First-principles data

DFT-r2SCAN gives Zr2CrPt [P4/mmm] a μ_Zr of -0.25 μB and a μ_Cr of 1.45 μB. DFT-r2SCAN predicts that CaFe2SiP [I4mm, tetragonal] has a μ_Fe of 2.57 μB and a μ_Si of -0.09 μB. r2SCAN+rVV10 predicts that Na3LaNp2Se6 [C2/m, monoclinic] has a μ_La of 0.03 μB and a μ_Np of 3.72 μB. r2SCAN+U predicts that Ba3Fe2AlO9 [P-3m1, trigonal] has a μ_Fe of 3.54 μB. DFT-r2SCAN predicts that TiMnFeSi [F-43m] has a μ_Ti of -0.27 μB, a μ_Mn of 0.83 μB, a μ_Fe of 0.53 μB and a μ_Si of -0.03 μB. DFT-r2SCAN gives GdTiSbO6 [P312, trigonal] a μ_Gd of 6.88 μB. DFT-r2SCAN predicts that Cu3MnGa2Se6 [Fdd2, orthorhombic] has a μ_Mn of 4.10 μB. DFT-r2SCAN gives Rh5Pt4 [I4/mmm, tetragonal] a μ_Pt of 0.19 μB. DFT-r2SCAN predicts that Ba3BiRh2O9 [P-3m1] has a μ_Rh of 0.76 μB. DFT-r2SCAN gives Rh2CoGa [P4/mmm] a μ_Rh of 0.49 μB and a μ_Co of 2.32 μB. DFT-r2SCAN gives MnRhTe [F-43m, cubic] a μ_Mn of 4.06 μB and a μ_Te of -0.05 μB. DFT-r2SCAN gives Mn2FeRh3 [P4/mmm] a μ_Mn of 3.80 μB and a μ_Fe of 3.46 μB. DFT-r2SCAN gives Fe3Ni [Immm, orthorhombic] a μ_Ni of 0.97 μB. DFT-r2SCAN predicts that Fe2Co2NiIrAl2 [P-4m2] has a μ_Fe of 3.19 μB, a μ_Ni of 0.71 μB, a μ_Ir of 0.50 μB and a μ_Al of -0.04 μB. r2SCAN+rVV10 predicts that K3Ce3PaSe8 [R-3m, rhombohedral] has a μ_Ce of 1.01 μB and a μ_Pa of 0.95 μB. DFT-r2SCAN gives VFe2Ni5 [Fmm2, orthorhombic] a μ_V of -1.39 μB and a μ_Fe of 2.99 μB. DFT-r2SCAN predicts that Fe2Co3Pt2 [C2/m, monoclinic] has a μ_Fe of 3.13 μB and a μ_Pt of 0.34 μB. DFT-r2SCAN gives Mg2Cr3VS8 [R-3m, rhombohedral] a μ_Cr of 2.81 μB and a μ_V of 1.76 μB. DFT-r2SCAN gives CoPt5Zn4 [P4/mmm, tetragonal] a μ_Co of 2.24 μB. DFT-r2SCAN predicts that Co2Ni5 [C2/c, monoclinic] has a μ_Co of 2.03 μB. r2SCAN+U gives GaCrGeO6 [P42nm, tetragonal] a μ_Cr of 1.20 μB. DFT-r2SCAN gives Y2Zr3Ga4 [P21/c] a μ_Y of 0.08 μB. r2SCAN+U gives Cs3Ca2PuCl9 [P-3m1, trigonal] a μ_Pu of 5.46 μB. DFT-r2SCAN gives K5Bi2F12 [C2/m, monoclinic] a μ_Bi of 0.07 μB. DFT-r2SCAN gives Sc3MgCo [P21/m, monoclinic] a μ_Co of 1.17 μB. DFT-r2SCAN predicts that NiPdPt4 [P4/mmm, tetragonal] has a μ_Ni of 1.09 μB and a μ_Pd of 0.34 μB. DFT-r2SCAN predicts that NiRhPt14 [Amm2, orthorhombic] has a μ_Ni of 1.20 μB and a μ_Rh of 1.02 μB. DFT-r2SCAN predicts that YTaGe [P4/nmm, tetragonal] has a μ_Y of 0.22 μB and a μ_Ta of 0.05 μB. r2SCAN+U predicts that ZnCr2VO6 [P1, triclinic] has a μ_V of 0.85 μB. DFT-r2SCAN gives YZrFe8B2 [P6/mmm, hexagonal] a μ_Y of -0.26 μB, a μ_Zr of -0.58 μB and a μ_B of -0.16 μB. r2SCAN+U predicts that Li3Ni(PO4)2 [C2/m, monoclinic] has a μ_Ni of 1.48 μB. r2SCAN+U predicts that Cs2NpV3F12 [C2/m, monoclinic] has a μ_Np of 3.46 μB.